Pt2S3 (space group Pmmn) was studied in rev-vdW-DF2, where its formation energy equals -0.2 eV per atom.

TiW (space group Cmmm) was studied in DFT (r2SCAN), where its shear modulus equals 56 GPa and its Young's modulus equals 154 GPa.